With r2SCAN-L, we obtain for elpasolite Rb2NaGaF6 (element: F) a sensitivity of the mean ¹⁹F shielding constant σ to volume expansion of 0.83 ppm per % and a largest ¹⁹F CSA span (Ω) of 43 ppm.